First-principles data

rev-vdW-DF2 predicts that H transfer to the surface (SiHCl3* → SiCl3* + H*) on the Si-terminated Mo3Si(110) slab with a preadsorbed C layer of 8.9 atoms nm⁻² (slab cell with a surface area of 1.35 nm²) (remark: the surface itself rearranges; may include a further rebuilding of the surface) has a transition-state Si–H bond length for the bond being broken of 1.75 Å, a magnitude of the imaginary frequency at the transition state in the rigid-slab approximation of 101 1/cm, a net adsorbate charge at the transition state from Bader analysis of -0.49 e and a zero-point energy correction to the forward activation energy of -0.10 eV.

rev-vdW-DF2 predicts that SiHCl3* → SiCl3* + H* on the Ni-terminated (100) surface of δ-Ni2Si (b < a < c setting) with 2.9 PF3/nm² preadsorbed (slab cell with a surface area of 1.05 nm²) (remark: the layer rearranges into a higher form than its reference, and a lower one may exist) has a transition-state Si–H bond length for the bond being broken of 2.12 Å, a magnitude of the imaginary frequency at the transition state in the rigid-slab approximation of 365 1/cm, a net adsorbate charge at the transition state from Bader analysis of -0.11 e and a zero-point energy correction to the forward activation energy of -0.04 eV.

rev-vdW-DF2 predicts that the reaction Si2H6* → SiH3SiH2* + H* on Co/Si-terminated CoSi(100) precovered with 3.2 Me-amd per nm² (1.56 nm² cell, Me-amd: N,N'-dimethylacetamidinate) (remark: the layer has a lower arrangement that the search missed) has a transition-state Si–H bond length for the bond being broken of 2.40 Å, a magnitude of the imaginary frequency at the transition state in the rigid-slab approximation of 420 1/cm, a net adsorbate charge at the transition state from Bader analysis of -0.29 e and a zero-point energy correction to the forward activation energy of -0.06 eV.

rev-vdW-DF2 gives the reaction SiH3Cl* → SiH2Cl* + H* on Si-terminated MnP-type RhSi(011) (axes b < a < c) precovered with 8.8 Cl per nm² (1.58 nm² cell) a transition-state Si–H bond length for the bond being broken of 1.68 Å, a magnitude of the imaginary frequency at the transition state in the rigid-slab approximation of 115 1/cm, a net adsorbate charge at the transition state from Bader analysis of 0.10 e and a zero-point energy correction to the forward activation energy of -0.03 eV.

rev-vdW-DF2 predicts that the reaction SiH3CH3* → SiH2CH3* + H* on Si-terminated tetragonal WSi2(112) precovered with 12.9 O per nm² (1.24 nm² cell) (remark: the surface itself rearranges; may include a further rebuilding of the surface) has a transition-state Si–H bond length for the bond being broken of 1.96 Å, a magnitude of the imaginary frequency at the transition state in the rigid-slab approximation of 236 1/cm, a net adsorbate charge at the transition state from Bader analysis of -0.25 e and a zero-point energy correction to the forward activation energy of -0.06 eV.